First-principles data

Calculations on Mg2ZrS3O (Cm) with GGA-PBEsol yield an aggregate shear-wave velocity VS of 2.658 km/s and a Debye temperature (elastic) of 317.5 K.